Calculated properties

At the r²SCAN+U level, Mg4V2O9 [P-3c1] shows a rigidity modulus of 74 GPa and a Young modulus of 194 GPa. According to DD-r²SCANH with spin-orbit coupling, AgCd2InS4 [Cm] has a computed band gap of 1.56 eV. According to BSE on r²SCAN, GaSiO3 [P-31m] has a X-ray linear dichroism (XLD) at the oxygen K edge of 1.093 Mb and an energy of the first O K-edge peak below the conduction band minimum (BSE) of 1.6 eV. According to an optimally tuned hybrid (PBE-based), CdBeS2 [Pna2_1] has an optimally tuned αSR of 32.2 % and a Wannier function spread (tuning orbital) of 2.54 Å².